Simulation summary

* titanium disilicide (space group Fddd), freestanding 1.7 nm thick membrane with (001) surface orientation, made, short axis a, long axis c, 8 layers of atoms, ordered H adsorption on the top surface only, areal density 5.1 at./nm², temperature 300 K, transport direction [1-10]: PBEsol on rescaled r²SCAN geometries (remark: not checked against measurements) Sharvin conductance per unit width with EF shifted by -0.2 eV 9.68 G₀/nm, Sharvin conductance per unit width with EF shifted by -0.1 eV 9.14 G₀/nm, Sharvin conductance per unit width with EF shifted by +0.1 eV 10.2 G₀/nm, Sharvin conductance per unit width with EF shifted by +0.2 eV 11.1 G₀/nm
* wurtzite gallium mononitride (space group P6_3mc), Pd_{Ga}, net magnetization 2 μB (q = -1), 1 μB (q = -2): DD-r²SCAN generalised configuration coordinate offset ΔQ between the -1 and -2 charge states 1.59 amu^½ Å, largest atomic displacement between the -1 and -2 charge states 0.14 angstrom
* O_3≡Si• defect near the interface of SiO2 on the polar faces of 4H-SiC, 4.6 Å into the amorphous SiO2 from interface 1, the Si face, (0001), of 4H-SiC against SiO2, total charge 0, reaction: Si• + HF → Si-F + H: LC-ωPBE + transition-state theory with a kT/h prefactor (remark: one path at one site in one model; the released atom ends up bonded, not free; an end point may not be fully relaxed; more than one step, with one saddle converged; not checked against measurements) log10(k_rev/s⁻¹) with zero-point energy correction at 125 °C -40.4, log10(k_rev/s⁻¹) with zero-point energy correction at 400 °C -18.4
* gas-phase dissociation GaMe(PH3) → GaMe + PH3: r²SCAN-D4//ωB97X-D3(BJ) (remark: not checked against measurements) ΔE_diss(0 K) 0.15 eV
* RhBi3 (space group Pnma), structure optimized with r2SCAN, axes chosen so that c > a > b: hybrid DFT (HSE06) (remark: without dispersion, so weakly bound layers or chains may lie too far apart) Sharvin conductance per unit area through the (001) plane 0.285 ×10¹⁵ S/m², Sharvin conductance per unit area through the (100) plane 0.266 ×10¹⁵ S/m², Sharvin conductance per unit area through the (010) plane 0.418 ×10¹⁵ S/m², Sharvin conductance per unit area through the (110) plane 0.399 ×10¹⁵ S/m², Sharvin conductance per unit area through the (101) plane 0.283 ×10¹⁵ S/m², Sharvin conductance per unit area through the (011) plane 0.403 ×10¹⁵ S/m²
* the gas-phase ligand exchange Al(C2H5)3 + SiH2Cl2 → Al(C2H5)2Cl + SiH2ClCH2CH3: transition-state theory with Eckart tunneling on PBE0-D3(BJ)//ωB97X-D3(BJ) (remark: not checked against measurements) log₁₀[k∞(100 °C)/(cm³ molec⁻¹ s⁻¹)] -21.5, log₁₀[k∞(200 °C)/(cm³ molec⁻¹ s⁻¹)] -20.3, log₁₀[k∞(300 °C)/(cm³ molec⁻¹ s⁻¹)] -19.5, log₁₀[k∞(400 °C)/(cm³ molec⁻¹ s⁻¹)] -18.8
* indium monophosphide (space group F-43m), Shockley partial with its Burgers vector at 30° to the dislocation line, Burgers vector 1/6⟨112⟩, line along ⟨110⟩, glide plane (111), core structure: glide set, unreconstructed, dipole array with cores 20 Å apart: HSE06 on r²SCAN geometries (remark: this method missed its lab check; the cell has little or no gap, so it may not be converged) topmost filled level over both cores, measured from the top of the bulk valence band, at a bulk gap of 1.36 eV 0.73 eV, lowest unoccupied level relative to the bulk VBM (over both cores, bulk band gap 1.36 eV) 0.95 eV
* a-InGaZnO4 at a low density of 5.53 g/cm³, Zn atom (neighbours O at 1.92, 2.08, 2.11, 2.12 and 2.17 Å; nearest metal Ga at 2.90 Å; 2.27 Å from the defect) at interstitial H (charge +1; as a hydroxyl; nearest metals Zn at 2.3 Å, Zn at 2.4 Å, In at 2.5 Å, Ga at 2.7 Å and Ga at 3.4 Å): DFT (r2SCAN) (remark: such values missed their lab check; a learned potential made the glass) ⁶⁷Zn C_Q -14.3 MHz, EFG asymmetry parameter η 0.85
* amorphous In-Ga-Zn oxide (In:Ga:Zn = 1:3:6), Zn atom (bonded to 4 O at 1.94 to 2.11 Å), defect-free, quenched sample 4: DFT (r2SCAN) (remark: such values missed their lab check; a learned potential made the glass) ⁶⁷Zn C_Q 22.1 MHz, EFG asymmetry parameter η 0.35
* (121) twin GB in NiSi (MnP prototype): PBEsol + Landauer transport (remark: the same calculation in r2SCAN missed its lab check on pure metals' clean boundaries) area-specific resistance 1.62 fΩ m², R̄ 49.4 %, ballistic Landauer conductance per unit area 0.3048 ×10¹⁵ S/m²
* B2 ruthenium monosilicide: DFT (PBEsol) (remark: not checked against measurements) SF, summed over both spins 18.4 Å⁻², vF (Fermi-surface average) 11.4 ×10⁵ m/s, Fermi-level DOS per atom 0.128 states/(eV atom)
* Ge(001) 2×1 surface without co-adsorbates, reaction SiCl2* → SiCl* + Cl* (decomposition of an adsorbed fragment; the group's Cl moves to a surface Ge atom that is bonded to its site) bridging neighbouring atoms of two dimers in one row (Ge and Ge), 2.56 nm² slab cell: rev-vdW-DF2//r²SCAN+rVV10 (remark: not checked against measurements) energy of reaction 0.04 eV
* O-Ru(PhEt)(Et-chd·H)* on a-TiO2 (4.1 OH per nm²), formed by reaction of Ru(PhEt)(Et-chd) with O-H*, H2 adsorbed, 1.46 nm² supercell, gas pressure 10 Pa: transition-state theory on HSE06-D3(BJ)//r²SCAN+rVV10 (remark: not checked against measurements; one patch of a glass that a learned potential made; the precursor's own reaction is doubtful) log10 θ_mol,eq (fractional, non-reactive) at 250 °C -7.1
* organosilicate glass (SiCOH) with 25% of its bridges as Si-CH2-Si (Si32C16O48H32 model), reaction Si-C + H2O → Si-OH + H-C of one molecule with one Si-C bond, one site picked for a low-lying TS, d(Si–C) = 1.86 Å, attacked Si bound to 3 O + 1 C, leaving C to 2 H + 2 Si, ∠Si–C–X = 110°, 110°, 112°: transition-state theory on r²SCAN+rVV10 (remark: not checked against measurements; the glass is a bond-switching model; no tunnelling or back reaction) log10 of the pre-exponential factor in s⁻¹ at 25 °C, including the zero-point contribution 12.9, intrinsic rate constant at 400 °C with the molecule in place at the bond (log10 of the value in s⁻¹) -3.2, decadic logarithm of the rate in s⁻¹, normalised per bond, with the dissolved molecules in equilibrium with 1 bar of gas at 400 °C -5.8, log10 of the pre-exponential factor in s⁻¹ at 400 °C, including the zero-point contribution 11.7, intrinsic rate constant at 900 °C with the molecule in place at the bond (log10 of the value in s⁻¹) 2.8, decadic logarithm of the rate in s⁻¹, normalised per bond, with the dissolved molecules in equilibrium with 1 bar of gas at 900 °C -1.0
* wurtzite AlN with Mg on 12.5% of the cation sites and Hf on 12.5% of the cation sites, with the dopants filling whole columns along c, stress-free, Al36Mg6Hf6N48 cell: DFT-LDA (remark: the same calculation in r2SCAN+rVV10 missed its lab check) basal-plane high-frequency permittivity ε∞,11, 3 ∥ c 4.91, out-of-plane optical dielectric constant (parallel to c) 5.17
* dried a-SiO2 with strained, exposed Si atoms and 1.4 free OH groups per nm², O atom (in C5HF6O2; bonded to C) of reacted hexafluoroacetylacetone (enol) (split into C5HF6O2 (on Si) and H (on O)), surface coverage 0.69 nm⁻²: r²SCAN+rVV10 (remark: one small patch, and a learned potential made the glass; the surface is metastable, as it has a lower form; other products may be lower) d(O–C) 1.21 angstrom, z − z(top heavy atom of the adsorbate-free surface) 0.6 angstrom